Calculated properties

CO* → C* + O* on CO-precovered Ru(10-15) (8.9 CO/nm²) (in-plane cell area 1.35 nm²) was studied in harmonic transition-state theory on optB88-vdW//rev-vdW-DF2 (remark: the same calculation in rev-vdW-DF2 missed its lab check on clean surfaces' barriers; the layer rearranges into a higher form than its reference, and a lower one may exist; the search may have missed a lower arrangement of the layer), where its log₁₀ of the forward rate constant kf (s⁻¹) at 200 °C equals 1.0, its log₁₀ of the forward rate constant kf (s⁻¹) at 300 °C equals 3.0, its log₁₀ of the forward rate constant kf (s⁻¹) at 400 °C equals 4.5 and its 300 °C reverse rate constant per site at unit coverages, log10(k/s⁻¹) equals 4.2. the BC(a) → B(a) + C(a) bond-breaking step on the Mo(321) slab was studied in harmonic transition-state theory on r²SCAN+rVV10//rev-vdW-DF2 (remark: the same calculation in rev-vdW-DF2 missed its lab check on barriers; only an estimate, as no saddle converged), where its log₁₀ of the forward rate constant kf (s⁻¹) at 200 °C equals 3.5, its log₁₀ of the forward rate constant kf (s⁻¹) at 300 °C equals 5.2, its log₁₀ of the forward rate constant kf (s⁻¹) at 400 °C equals 6.4 and its 300 °C reverse rate constant per site at unit coverages, log10(k/s⁻¹) equals 9.5.